DFT results

| Crystal | Space group | Method | Perceptual lightness L* | CIELAB a* | CIE 1976 b* coordinate | C* (CIELAB color) |
|---|---|---|---|---|---|---|
| SnInF6 | Fm-3m, No. 225 | r²SCAN | 44 | -7 | 19 | 20 |
| Rh4ZrCa3 | P4/mmm, No. 123 | r²SCAN | 77 | 1 | 13 | 13 |
| Au3PtSr4 | Pmm2, No. 25 | r²SCAN | 68 | 2 | 0.00 | 2 |
| SrRhCuSb2 | P4/nmm | r²SCAN | 65 | 16 | 8 | 18 |
| Pd4NbGe | C2/c, No. 15 | r²SCAN | 79 | -1 | 1 | 2 |
| In4CuCa5 | P4/mmm, No. 123 | r²SCAN | 80 | 6 | 3 | 7 |
| Ca2RhP | Amm2 | r²SCAN | 73 | -2 | 4 | 4 |
| SnRhNiMg | F-43m, No. 216 | r²SCAN | 72 | 1 | 6 | 6 |
| In7Pt2Ca | I4/mmm, No. 139 | r²SCAN | 85 | 0.00 | 4 | 4 |
| Rh5In6 | Immm | r²SCAN | 75 | 2 | 6 | 7 |
| PtSr2Sb2 | C2/m, No. 12 | r²SCAN+rVV10 | 70 | -6 | 4 | 8 |
| SnIn2Rh | Cmcm, No. 63 | r²SCAN | 82 | -2 | 2 | 3 |
| Bi2La4SbSe | P2/m, No. 10 | r²SCAN+rVV10 | 66 | -1 | -2 | 2 |
| BiPd6Ca | P4/mmm, No. 123 | r²SCAN | 81 | 0.00 | 3 | 3 |
| Rh5TiSc4 | P4/mmm, No. 123 | r²SCAN | 71 | 7 | 9 | 11 |
| NiTa2Se4S2 | C2/m, No. 12 | r²SCAN+rVV10 | 66 | 1 | 0.00 | 1 |
| Al4Ni4Ca3 | I-43m, No. 217 | r²SCAN | 74 | 3 | 1 | 3 |
| Ir3TiZr2 | Immm, No. 71 | r²SCAN | 77 | -1 | -1 | 1 |
| PtPd8Sb2 | C2/m, No. 12 | r²SCAN | 81 | 2 | 2 | 3 |
| ScAu3 | Pmmn | r²SCAN | 76 | 1 | 11 | 11 |
| InPd4Sc | C2/m, No. 12 | r²SCAN | 79 | 1 | 7 | 7 |
| InIrRuHf | F-43m, No. 216 | r²SCAN | 75 | 6 | 6 | 9 |
| BiIn2 | Immm, No. 71 | r²SCAN+rVV10 | 91 | 2 | 2 | 3 |
| La8GeSe4S3 | R-3m, No. 166 | r²SCAN+rVV10 | 55 | 0.00 | 3 | 3 |
| Co3Ni | Pm-3m | r²SCAN | 81 | 4 | 1 | 4 |
| Ga3Rh4Ge | P4/mmm, No. 123 | r²SCAN | 76 | 1 | 0.00 | 1 |
| SnZn2Au4Mg | R-3m, No. 166 | r²SCAN | 92 | 1 | 1 | 1 |
| Al3ZnSr3Ge2 | P-62m, No. 189 | r²SCAN | 81 | -1 | 0.00 | 1 |
| MgY3 | P4/mmm, No. 123 | r²SCAN | 77 | 1 | 0.00 | 1 |
| ZnHf3C2 | P6_3/mmc, No. 194 | r²SCAN | 69 | 12 | 5 | 13 |
| CuPd2Zr | Pmmn, No. 59 | r²SCAN | 77 | 1 | 0.00 | 1 |
| LaY2Al | Immm | r²SCAN | 80 | 1 | 0.00 | 1 |